β-Si3N4(0001) with 6.0 NH2 and 6.0 NH per nm², band of the Si-N stretch of NH2 bonded to Si (mixed with the motion of the slab's own bonds; rock of NH2 bonded to Si; 8 modes per cell) at the reacting site after the step N-H* + MoCl5 → N-MoCl4* + HCl, 1.5 nm² cell by rev-vdW-DF2 (remark: other bonds also changed, which the equation doesn't show; the product may have lower forms) => average interatomic distance in the bonds that stretch 1.722 Å
H/Si(110) (H-capped everywhere but the reacting site), band of the Si-H stretch of SiH bonded to three Si (2 modes per cell) beside the reacting site before the step PH3(g) → PH2* + H* (at two bonded surface atoms (bare Ge and bare Ge)), 1.3 nm² supercell by r2SCAN+rVV10 => average interatomic distance in the bonds that stretch 1.496 Å, Cartesian IFC between the bonded atoms in the bond direction 15.7 eV/Å²
hydroxylated α-cristobalite SiO2(101) (single silanols, 4.9 OH/nm²), band of the antisymmetric Si-O stretch of O bonded to two Si (one mode per cell) at the reacting site before the step O-SiMe3* + SiH(NMe2)3 → O-SiH(NMe2)2* + SiMe3(NMe2) (earlier: SiMe3(NMe2) binds at O-H and loses NMe2 as HNMe2), 1.6 nm² supercell by GGA-PBEsol => average interatomic distance in the bonds that stretch 1.637 Å
pristine Ru(0001) slab, band of the C-H stretch of CH3 bonded to N (the lower in wavenumber of 2 such; 2 modes per cell) at the reacting site before the step NMe2* → MeN=CH2* + H* (earlier: NMe2 is adsorbed alone), 1.0 nm² supercell by GGA-PBEsol => average interatomic distance in the bonds that stretch 1.130 Å
bare (100) facet of TiN, band of the antisymmetric Ti-N stretch of N bonded to Mo and five Ti (mixed with the N-Mo stretch of Mo bonded to Cl, N and two O; the higher in wavenumber of 2 such; one mode per cell) at the reacting site after the step MoO2Cl2 → MoO2Cl* + Cl*, 1.2 nm² supercell by rev-vdW-DF2 (remark: the product may have lower forms) => average interatomic distance in the bonds that stretch 2.111 Å
hydroxylated h-La2O3(0001) slab carrying 10.0 OH groups per nm², band of the O-H stretch of OH bonded to three La (3 modes per cell) at the reacting site after the step O-H* + MoO2Cl2 → O-MoO2Cl* + HCl, 1.2 nm² supercell by rev-vdW-DF2 (remark: one of several forms of this termination; the product may have lower forms) => average interatomic distance in the bonds that stretch 0.973 Å
Ge(100)-(2×1), with one OH and one H on each dimer, and every OH on the same side of the row, band of the Ge-O stretch of OH bonded to Ge (2 modes per cell) at the reacting site after the step O-H* + MoO2Cl2 → O-MoO2Cl* + HCl, 1.3 nm² cell by rev-vdW-DF2 (remark: the product may have lower forms) => average interatomic distance in the bonds that stretch 1.862 Å
pristine Mo(110) slab, band of the symmetric Mo-C stretch of CH2 bonded to C and three Mo (mixed with the skeletal bend at CH2 bonded to C and three Mo; skeletal bend at Mo bonded to C and 10 Mo; one mode per cell) at the reacting site before the step Et* + H* → C2H6 (earlier: C2H6 dissociates at a bond to H), 1.1 nm² supercell by rev-vdW-DF2 => average interatomic distance in the bonds that stretch 2.291 Å
hydroxylated (0001) surface of α-Al2O3 at a bridging OH coverage of 15.3 nm⁻², band of the O-H stretch of weakly hydrogen-bonded OH bonded to two Al (the higher in wavenumber of 2 such; one mode per cell) at the reacting site before the step O-SiMe3* + TiCl4 → O-TiCl3* + SiMe3Cl (earlier: SiMe3(NMe2) binds at O-H and loses NMe2 as HNMe2), 1.4 nm² supercell by GGA-PBEsol => average interatomic distance in the bonds that stretch 0.967 Å
pristine Al(111) slab, band of the Si-Al stretch of Al bonded to two Al, C, N and Si (one mode per cell) at the reacting site after the step SiMe3* → SiMe2* + Me* (earlier: SiMe3(NMe2) dissociates at its bond to NMe2), 1.1 nm² supercell by GGA-PBEsol (remark: the product may have lower forms) => average interatomic distance in the bonds that stretch 2.504 Å
pristine W(110) slab, band of the C-H stretch of CH bonded to two C and W (the 2nd highest in wavenumber of 3 such; one mode per cell) at the reacting site after the step aniline → NHPh* + H* (aniline dissociates at a bond to H), 1.1 nm² supercell by rev-vdW-DF2 (remark: the product may have lower forms) => average interatomic distance in the bonds that stretch 1.096 Å
bare Ir(111), band of the C-H stretch of CH bonded to two C and Ru (the lower in wavenumber of 2 such; one mode per cell) at the reacting site after the step Ru(EtCp)2 → C14H17Ru* + H* (Ru(EtCp)2 dissociates at a C-H bond of an ethyl's CH3), 1.0 nm² cell by rev-vdW-DF2 (remark: the product may have lower forms) => average interatomic distance in the bonds that stretch 1.092 Å
pristine Cu(100) slab, band of the symmetric N-C stretch of CH3 bonded to N (one mode per cell) at the reacting site after the step SiMe3(NMe2) → SiMe3* + NMe2*, 1.0 nm² supercell by rev-vdW-DF2 (remark: the product may have lower forms) => average interatomic distance in the bonds that stretch 1.468 Å
bare Rh(111), band of the C-C stretch of CH bonded to two C and Ru (the higher in wavenumber of 2 such; 2 modes per cell) at the reacting site after the step RuCp2 → Ru(C5H5)* + C5H5*, 1.0 nm² cell by r2SCAN+rVV10 (remark: the product may have lower forms) => average interatomic distance in the bonds that stretch 1.426 Å, Cartesian IFC between the bonded atoms in the bond direction 28.0 eV/Å²
amorphous InGaZnO4 with 6.9 OH/nm², band of the Ga-O stretch of OH bonded to Ga (mixed with the Al-C stretch of CH3 bonded to Al; the higher in wavenumber of 2 such; 2 modes per cell) at the reacting site after the step O-H* + O-AlMe2* → (O)2AlMe* + CH4 (earlier: AlMe3 monomer binds at O-H and loses Me as CH4), 1.2 nm² supercell by r2SCAN+rVV10 (remark: one small patch, and a learned potential made the glass; the product may have lower forms) => average interatomic distance in the bonds that stretch 1.781 Å
saturated AlN(10-10) with one Al–NH2 bond per topmost Al and one N–H bond per topmost N, band of the N-H stretch of hydrogen-bonded NH bonded to three Al (one mode per cell) at the reacting site before the step N-H* + N-Hf(NH2)3* → (N)2Hf(NH2)2* + NH3 (earlier: HfCl4 binds at N-H and loses Cl as HCl, then NH3 replaces the grafted group's Cl with NH2, releasing HCl (three times)), 0.9 nm² supercell by GGA-PBEsol (remark: another conformer than in r2SCAN+rVV10) => average interatomic distance in the bonds that stretch 1.056 Å